PBEsol+DMFT run on tetragonal VMoO₅ in P4/n, Sb-on-Mo substitution (Sb_{Mo}), sublattice concentration 1/4 finished: largest persistent d-electron local moment in the paramagnet = 0.667 Bohr magnetons, largest instantaneous d-shell magnetic moment = 1.562 Bohr magnetons
PBEsol+DMFT run on A15 Nb₃Te finished: largest persistent d-electron local moment in the paramagnet = 0.060 Bohr magnetons, largest instantaneous d-shell magnetic moment = 1.736 Bohr magnetons, mass enhancement m*/m = 1.102
PBEsol+DMFT run on ScRu2P2 in I4/mmm finished: largest persistent d-electron local moment in the paramagnet = 0.046 Bohr magnetons, largest instantaneous d-shell magnetic moment = 1.427 Bohr magnetons
PBEsol+DMFT run on rhombohedral MnRuFeGa in R3m, Si-on-Ga substitution (Si_{Ga}), sublattice concentration 1/8 finished: largest persistent d-electron local moment in the paramagnet = 2.838 Bohr magnetons, largest instantaneous d-shell magnetic moment = 3.161 Bohr magnetons
PBEsol+DMFT run on tetragonal Co₂Ni₃Cu₂ in I4mm finished: largest persistent d-electron local moment in the paramagnet = 1.090 Bohr magnetons, largest instantaneous d-shell magnetic moment = 1.672 Bohr magnetons, mass enhancement m*/m = 2.486
PBEsol+DMFT run on Mg6CrMnO8 in P4/mmm, neutral O vacancy (next to 4 Mg and 2 Mn), 32-atom cell finished: largest persistent d-electron local moment in the paramagnet = 4.802 Bohr magnetons, largest instantaneous d-shell magnetic moment = 4.822 Bohr magnetons
PBEsol+DMFT run on NiHfAs₂, (100) film, thickness ≈ 10 Å, indices referred to the ordered cell, P substituted for the outermost As finished: largest persistent d-electron local moment in the paramagnet = 0.106 Bohr magnetons, largest instantaneous d-shell magnetic moment = 0.988 Bohr magnetons, mass enhancement m*/m = 1.128
PBEsol+DMFT run on tetragonal ScFe₄P₂ in P4₂/mnm finished: largest persistent d-electron local moment in the paramagnet = 0.463 Bohr magnetons, largest instantaneous d-shell magnetic moment = 1.786 Bohr magnetons, mass enhancement m*/m = 1.587
PBEsol+DMFT run on ζ-V₂O₅ finished: largest persistent d-electron local moment in the paramagnet = 0.062 Bohr magnetons, largest instantaneous d-shell magnetic moment = 1.465 Bohr magnetons
PBEsol+DMFT run on orthorhombic CrPdAs in Pnma finished: largest persistent d-electron local moment in the paramagnet = 3.701 Bohr magnetons, largest instantaneous d-shell magnetic moment = 3.906 Bohr magnetons
PBEsol+DMFT run on cubic MnTiF₆ in Fm3̄m, (001) surface, 15.8 Å slab finished: largest persistent d-electron local moment in the paramagnet = 4.908 Bohr magnetons, largest instantaneous d-shell magnetic moment = 4.917 Bohr magnetons
PBEsol+DMFT run on orthorhombic Y₄FeGe₈ in Pmm2 finished: largest persistent d-electron local moment in the paramagnet = 0.995 Bohr magnetons, largest instantaneous d-shell magnetic moment = 1.933 Bohr magnetons
PBEsol+DMFT run on cubic RhCoZnSn in F4̄3m finished: largest persistent d-electron local moment in the paramagnet = 0.362 Bohr magnetons, largest instantaneous d-shell magnetic moment = 1.380 Bohr magnetons
PBEsol+DMFT run on Pb2Ti3O8 in P-1, Sb substituting for Pb, 1 in 4 finished: largest persistent d-electron local moment in the paramagnet = 0.821 Bohr magnetons, largest instantaneous d-shell magnetic moment = 1.368 Bohr magnetons
PBEsol+DMFT run on rhombohedral TaCr₃S₈ in R3̄m, neutral missing S atom (v_{S}) (next to 3 Cr), cell size N_atoms = 24 finished: largest persistent d-electron local moment in the paramagnet = 2.775 Bohr magnetons, largest instantaneous d-shell magnetic moment = 3.116 Bohr magnetons
PBEsol+DMFT run on Ba2SrCr2O8 in R3m, neutral Cr vacancy (site 2 of 2), 26-atom cell finished: largest persistent d-electron local moment in the paramagnet = 1.628 Bohr magnetons, largest instantaneous d-shell magnetic moment = 2.153 Bohr magnetons
PBEsol+DMFT run on tetragonal NiTa₂O₆ in P4₂/mnm, (100) surface, 9.5 Å slab finished: largest persistent d-electron local moment in the paramagnet = 1.879 Bohr magnetons, largest instantaneous d-shell magnetic moment = 1.915 Bohr magnetons
PBEsol+DMFT run on trigonal RuCo₂Ni in P3m1 finished: largest persistent d-electron local moment in the paramagnet = 0.881 Bohr magnetons, largest instantaneous d-shell magnetic moment = 1.662 Bohr magnetons
PBEsol+DMFT run on tetragonal MgV₂O₄ in I4₁/amd, Cu-on-Mg substitution (Cu_{Mg}), sublattice concentration 1/4 (remark: not the ground state) finished: largest persistent d-electron local moment in the paramagnet = 1.792 Bohr magnetons, largest instantaneous d-shell magnetic moment = 2.073 Bohr magnetons
PBEsol+DMFT run on tetragonal Fe₄Pd₄Ni in I4/mmm finished: largest persistent d-electron local moment in the paramagnet = 2.697 Bohr magnetons, largest instantaneous d-shell magnetic moment = 2.876 Bohr magnetons
PBEsol+DMFT run on monoclinic Co₈Ni₃ in C2/m finished: largest persistent d-electron local moment in the paramagnet = 0.936 Bohr magnetons, largest instantaneous d-shell magnetic moment = 1.661 Bohr magnetons, mass enhancement m*/m = 2.508
PBEsol+DMFT run on Ti4CuGaN2 in P-6m2, Au substituting for Cu, 1 in 4 finished: largest persistent d-electron local moment in the paramagnet = 0.108 Bohr magnetons, largest instantaneous d-shell magnetic moment = 1.548 Bohr magnetons
PBEsol+DMFT run on LaCuO3 in R-3c finished: largest persistent d-electron local moment in the paramagnet = 0.112 Bohr magnetons, largest instantaneous d-shell magnetic moment = 0.941 Bohr magnetons
PBEsol+DMFT run on FeIrCo4 in Pmmm, (110) surface, 6.2 Å film (remark: not the ground state) finished: largest persistent d-electron local moment in the paramagnet = 2.347 Bohr magnetons, largest instantaneous d-shell magnetic moment = 2.678 Bohr magnetons
PBEsol+DMFT run on orthorhombic LaCoPb₂Si in Fmm2 finished: largest persistent d-electron local moment in the paramagnet = 0.115 Bohr magnetons, largest instantaneous d-shell magnetic moment = 1.367 Bohr magnetons, mass enhancement m*/m = 1.181
PBEsol+DMFT run on trigonal TaMoS₂Se₂ in P3m1, P-on-Se substitution (P_{Se}) (site 1 of 4), sublattice concentration 1/12 finished: largest persistent d-electron local moment in the paramagnet = 0.068 Bohr magnetons, largest instantaneous d-shell magnetic moment = 1.760 Bohr magnetons
PBEsol+DMFT run on Zr2Ti2Cr3N7 in R3m, S substituting for N (site 4 of 7), 4.76% S finished: largest persistent d-electron local moment in the paramagnet = 2.557 Bohr magnetons, largest instantaneous d-shell magnetic moment = 2.860 Bohr magnetons
PBEsol+DMFT run on trigonal La₃FeAl₃Si₂ in P31m, As-on-Si substitution (As_{Si}), sublattice concentration 1/6 finished: largest persistent d-electron local moment in the paramagnet = 0.808 Bohr magnetons, largest instantaneous d-shell magnetic moment = 1.963 Bohr magnetons
PBEsol+DMFT run on HfMn2P2 in I4/mmm finished: largest persistent d-electron local moment in the paramagnet = 0.287 Bohr magnetons, largest instantaneous d-shell magnetic moment = 1.832 Bohr magnetons, mass enhancement m*/m = 1.329
PBEsol+DMFT run on monoclinic Ba₂MnO₃ in C2/c, La-on-Ba substitution (La_{Ba}) (site 2 of 2), sublattice concentration 1/8 (remark: not the ground state) finished: largest persistent d-electron local moment in the paramagnet = 4.748 Bohr magnetons, largest instantaneous d-shell magnetic moment = 4.775 Bohr magnetons
PBEsol+DMFT run on tetragonal MnZnGa₂ in P4/mmm finished: largest persistent d-electron local moment in the paramagnet = 2.836 Bohr magnetons, largest instantaneous d-shell magnetic moment = 3.135 Bohr magnetons
PBEsol+DMFT run on cubic NiTl₂OsO₆ in Fm3̄m, neutral missing Tl atom (v_{Tl}), cell size N_atoms = 40 (remark: not the ground state) finished: largest persistent d-electron local moment in the paramagnet = 1.855 Bohr magnetons, largest instantaneous d-shell magnetic moment = 1.905 Bohr magnetons